Computed values

[PBE+D3(BJ)] HfTe2 [P-3m1], sheet, 4 layers: WF = 4.7 eV
[PBE+D3(BJ)] ZrSeTe [P3m1], sheet, 5 layers (remark: doubtful): WF = 4.9 eV
[r2SCAN+D3(BJ)-ATM] monoclinic MoReS4 [No. 6], two-dimensional crystal, 1 layer: WF = 4.6 eV
[PBEsol] NiGe, (001) film, about 9 Å thick: WF = 4.6 eV
[WC] BaAgAs [P63/mmc], (11-20) surface, 6.8 Å film: WF = 3.4 eV
[PBE] tetragonal Al2Pd3 [No. 139], (110) surface plane, 8.7 Å film: WF = 4.8 eV
[PBE] orthorhombic NbW [No. 67], (010) surface plane, 4.6 Å film: WF = 4.5 eV
[LDA] vanadium aluminium carbide MAX phase, (10-10) surface plane, 5.0 Å film: WF = 4.5 eV